Computed values

formula	space group	system	method	remark	result
zirconium boride ZrB2	P6/mmm, No. 191	Y replacing Zr	optB86b-vdW on r2SCAN geometries	not checked against measurements; may not be converged with the cell's size	heat of solution of yttrium (references: bulk Y and bulk Zr) 1.10 eV
Ir(Me-amd)(CO)2* -> Ir(CH3NC(CH3)NCH2)(CO)2* + H* on Ir(111) with 15.5×10¹⁴ Zn cm⁻² preadsorbed	-	1.61 nm² cell, Me-amd: N,N'-dimethylacetamidinate	harmonic transition-state theory on r2SCAN+rVV10//rev-vdW-DF2	the same calculation in rev-vdW-DF2 missed its lab check on clean surfaces' barriers; may be too fast, as any rise to the separated fragments isn't counted	log10 of the forward rate constant in s⁻¹ at 200 °C -3.1; log10 of the forward rate constant in s⁻¹ at 300 °C -0.4; log10 of the forward rate constant in s⁻¹ at 400 °C 1.5; log10 of the reactive sticking coefficient at 300 °C -5.0
α-cristobalite SiO2(101) with 4.9 single silanols per nm²	-	band of the bend of SH bonded to Hf (mixed with the bend of OH bonded to Hf and Si; one mode per cell) at the reacting site after the step O-Hf(OMe)3* + H2S → O-Hf(OMe)2(SH)* + MeOH (earlier: Hf(OMe)4 monomer binds at O-H and loses OMe as MeOH), 1.6 nm² cell	rev-vdW-DF2	such values missed their lab check in r2SCAN+rVV10; the product may have lower forms; less sure, as it couples to atoms that were held	harmonic frequency ω 529 1/cm
gallium vacancy near the heterointerface of pseudomorphic Al0.5Ga0.5N grown on GaN(0001)	-	6.2 Å into GaN from interface 1, Ga-face (0001) GaN against Al0.5Ga0.5N, site bonded to 4 N, EF at the GaN VBM, μ_Ga from α-Ga	hybrid DFT (HSE06)	one site in one model; the defect moves or rebonds away from this site; a hybrid's energy for a metal is a doubtful reference; not checked against measurements	formation energy (q = +4) 5.09 eV; formation energy (q = +3) 5.28 eV; formation energy (q = +2) 6.19 eV
amorphous InGaZnO4 with 6.9 OH per nm²	-	band of the bend of OH bonded to Ga and In (the higher in wavenumber of 2 such; one mode per cell) at the reacting site after the step O-Si(SiCl3)Cl2* + H2O → O-Si(SiCl3)Cl(OH)* + HCl (earlier: Si2Cl6 binds at O-H and loses Cl as HCl; SiCl3 = trichlorosilyl), 1.2 nm² cell	DFT (PBEsol)	not checked against measurements; one small patch, and a learned potential made the glass; another conformer than in r2SCAN+rVV10; the product may have lower forms; rough, from few k-points	integrated IR absorption intensity per cell, summed over both in-plane polarisations 120 km/mol
bixbyite Y2O3	-	pair made of H at an interstitial site and Ge replacing Y, global-minimum configuration found for each charge state	hybrid DFT (HSE06)	the pair may not be bound; not checked against measurements	E_f(strained) − E_f(unstrained) for q = -2 at EF = E_VBM, hydrostatic ΔV/V0 = -1.5% 150 meV; E_f(strained) − E_f(unstrained) for q = -2 at EF = E_VBM, hydrostatic ΔV/V0 = +1.5% -155 meV; formation energy relative to the unstrained crystal at -2% biaxial strain in the (001) plane, most stable orientation, defect charge -2, Fermi energy at the valence band edge 101 meV; formation energy relative to the unstrained crystal at +2% biaxial strain in the (001) plane, most stable orientation, defect charge -2, Fermi energy at the valence band edge -383 meV; formation enthalpy change of the defect in charge state -2 with uniaxial loading along [110] to -1% strain, preferred orientation, Fermi energy at the valence-band edge -21 meV; formation enthalpy change of the defect in charge state -2 with uniaxial loading along [110] to +1% strain, preferred orientation, Fermi energy at the valence-band edge -94 meV
amorphous In-Ga oxide (In:Ga = 2:1)	-	O atom (bonded to 3 In; 3.31 Å from the defect) at an O vacancy holding one H (charge -1; as H on metal; the missing O was bonded to 2 In and 1 Ga; nearest metals In at 1.6 Å, Ga at 1.8 Å, In at 2.2 Å, In at 3.5 Å and In at 3.5 Å)	HSE06 on r2SCAN geometries	such values missed their lab check; a learned potential made the glass; it may ionize in a larger cell; metals trap two of the electrons, and in HSE06 such forms are almost never as stable as charge +1	oxygen-17 quadrupolar coupling C_Q 3.34 MHz
monoclinic ZrO2	P21/c	Al on Zr's site next to Al on Zr's site, in its lowest form at each charge	hybrid DFT (HSE06)	not checked against measurements	lowest eigenvalue of the elastic dipole tensor in charge state -2, with the Fermi level at the VBM (positive for lattice expansion) -20.3 eV; elastic dipole tensor, middle principal component, q = -2, EF at VBM, positive if the defect expands the lattice -7.7 eV; P1 in the -2 charge state for EF = Ev (elastic dipole principal values ordered P1 ≥ P2 ≥ P3, positive for dilatation of the crystal) -5.8 eV
4H-SiC(0001), with one OH on each top Si atom	-	reaction O-H* + ZnEt2 → O-ZnEt* + C2H6 (first ligand exchange), 0.98 nm² cell	HSE06-D3(BJ)//r2SCAN+rVV10	on the hexagonally stacked one of this polytype's two terraces	calculated band gap of the thin slab before the reaction step (surface states included) 3.39 eV; pre-reaction HOMO level of the slab relative to E_vac -6.33 eV; position of the initial slab's lowest empty electronic state relative to E_vac -2.94 eV; calculated electronic gap of the thin slab model with its surface states in the TS structure 3.07 eV; calculated final-state band gap Eg of the thin slab (with surface states, without any gas-phase product) 3.38 eV; E_HOMO − E_vac of the slab after the reaction step with any gaseous product removed -6.54 eV
monoclinic HfO2	P21/c	Al on Hf's site next to Al on Hf's site, net spin 1 μB at charge +1 and 0 μB at charge 0	HSE06 + one-dimensional multiphonon theory	the same atoms are lower as another defect; the host also self-traps holes; from an extrapolated curve; such values missed their lab check badly, and real capture can be far faster	direct multiphonon hole capture cross-section at 450 K, charge state 0 4.5e-15 cm²
bare Al(111)	-	Si atom (in Cl5Si2; bonded to 3 Cl and Si) of reacted Si2Cl6 (split into Cl5Si2 (on Al) and Cl (on Al)), coverage 0.91 per nm²	r2SCAN ΔSCF on r2SCAN+rVV10 geometries	not checked against measurements; other products may be lower	initial-state part of the Si 2p3/2 XPS chemical shift relative to silicon with 3 Cl and one Si as bonded neighbors in Si2Cl6 vapor (work function of the surface before adsorption added) -0.84 eV
wurtzite ZnO	-	pair made of Mg replacing Zn and Ag replacing Zn, charge -1, atom: O with 1 Mg at 1.91 Å, 2 Zn at 1.91 Å and 1 Ag at 2.28 Å, 1.9 Å from the defect	PBEsol ΔSCF on r2SCAN geometries	such values missed their lab check	O 1s core-level shift (CLS) referenced to the ideal bulk crystal -1.14 eV
gas-phase ion-pair formation e⁻ + Mg(OH)(Me-amd) → Mg(OH)⁺ + Me-amd⁻ + e⁻	-	Me-amd: N,N'-dimethylacetamidinato	ωB97M-V//ωB97X-D3(BJ)	not checked against measurements	thermochemical threshold at 0 K 10.01 eV
the reaction CHC* → C2* + H* on Si/Ti-terminated C54-TiSi2(131) (axes a < b < c)	-	-	harmonic transition-state theory on rev-vdW-DF2	this method missed its lab check on barriers	log10 of the forward rate constant in s⁻¹ at 200 °C 4.2; log10 of the forward rate constant in s⁻¹ at 300 °C 5.8; log10 of the forward rate constant in s⁻¹ at 400 °C 6.9; log10 of the reverse rate constant in s⁻¹ at 300 °C, per site at unit coverages 6.6
Mg/Hf co-substituted wurtzite GaN with cation-site fractions of 16.7% Mg and 16.7% Hf	-	(0001) film, εxx = εyy = 0%, single SQS cell (Ga32Mg8Hf8N48), single ferroelectric domain	DFT-LDA	not checked against measurements	piezoelectric constant e33 1.72 C m⁻²; piezoelectric constant e31 -0.54 C m⁻²; piezoelectric constant e15 -0.30 C m⁻²; e31,f -1.34 C m⁻²
α-Al2O3	R-3c	Ga on Al's site next to a vacancy of Al, charge -1, spin 1, about C1 symmetry, nucleus: Al with 6 O at 1.89 to 1.94 Å, part of the defect, 3.74 Å from the atom with the most spin	DD-PBE0 on HSE06 geometries	-	²⁷Al nuclear quadrupole coupling constant (NQCC) 3.87 MHz; N↑ − N↓ in the atom's Voronoi cell 0.000 electrons
reaction Rh(acac)(cod)* + O* → Rh(cod)* + CH3C(O)2CHC(CH3)O* on Rh(211)	-	acac: acetylacetonate, cod: 1,5-cyclooctadiene	optB88-vdW//rev-vdW-DF2	this method puts whole depositions too far uphill	energy change of the surface reaction, each species adsorbed on its own 0.10 eV
P3̅m1 HfS2 with Nb at 1.7×10²¹ cm⁻³ on 11.1% of Hf sites	-	layered crystal in bulk form, neutral dopant superlattice, r2SCAN+rVV10 cell parameters of the undoped host, SOC excluded	LAK on r2SCAN+rVV10 geometries	not checked against measurements; its carriers are neither clearly free nor bound	spin magnetic moment per dopant atom 1 Bohr magnetons; local magnetic moment of Nb 0.65 Bohr magnetons; magnetization on the sites adjacent to Nb -0.01 Bohr magnetons
Ge(100)-(2×1), with one SH and one H on each dimer, and every SH on the same side of the row	-	band of the bend of GeH bonded to three Ge (2 modes per cell) at the reacting site after the step S-H* + MoO2Cl2 → S-MoO2Cl* + HCl, 1.3 nm² cell	DFT (PBEsol)	the product may have lower forms	harmonic band position averaged over modes with intensities as weights 525 1/cm
ferroelectric Pca2_1 ZrO2(001) film sandwiched between Pd(111) electrodes under short-circuit conditions	-	8 cation layers thick, fcc Pd strained to match the film, abrupt interfaces, single domain, polarization referenced to cubic fluorite	HSE06 band edges on the r2SCAN+rVV10 line-up	this method missed its lab check; the electrode is strained by up to 5.9%	n-type SBH (polarization away from the interface) 2.56 eV; electron Schottky barrier height with polarization pointing toward the interface 3.24 eV; hole barrier height for polarization directed away from the interface 2.98 eV; hole Schottky barrier height with polarization pointing toward the interface 2.30 eV
β-Si3N4	P63/m	Ge on Si's site next to Hf on Si's site, charge -1, spin 1/2, about C1 symmetry, nucleus: Ge with 4 N at 1.79 to 1.83 Å, part of the defect, 3.33 Å from the atom with the most spin	PBEsol on HSE06 geometries	this charge is never the stable one; the isotropic part lacks core polarization	⁷³Ge Fermi contact hyperfine interaction -1.04 MHz; ⁷³Ge axial hyperfine parameter b (defined by A∥ = a + 2b) -0.16 MHz
reaction MoO2Cl2(g) + 4 CH3OH(g) → Mo(s) + 4 CO(g) + 5 H2(g) + 2 HCl(g) + 2 H2O(g)	-	-	rev-vdW-DF2	this method missed its lab check, putting depositions too far uphill	ΔE_rxn (electronic) 6.82 eV; free energy of reaction, ΔGr, at 200 °C and a partial pressure of 1 bar for each gas 0.54 eV; free energy of reaction, ΔGr, at 300 °C and a partial pressure of 1 bar for each gas -0.47 eV; free energy of reaction, ΔGr, at 400 °C and a partial pressure of 1 bar for each gas -1.50 eV
reaction SiHC(CH3)(NCH3)2* → Me-amd* + SiH* on Ni(111)	-	Me-amd: N,N'-dimethylacetamidinate	rev-vdW-DF2	not checked against measurements	energy change of the surface reaction, each species adsorbed on its own -1.52 eV
reaction Si2Cl6* → 2 SiCl3* on Co/Si-terminated CoSi(100) precovered with 2.6 Me-amd per nm²	-	1.56 nm² cell, Me-amd: N,N'-dimethylacetamidinate	harmonic transition-state theory on RPBE//rev-vdW-DF2	the barrier may be too high, as the path starts above the reactants' lowest state; the barrier may be too low, as DFT didn't follow the whole path; may be too fast, as any rise to the separated fragments isn't counted	log10 γ (reaction probability per gas-phase collision with the surface, no blocking by the layer, 300 °C) -28.6